{"formula": "tetragonal Pt6GaGe", "sg": "I-42m", "case": "+1.6% biaxial strain parallel to (001)", "xc": "DFT (r2SCAN)", "strain component in the direction normal to (001) [%]": -2.074}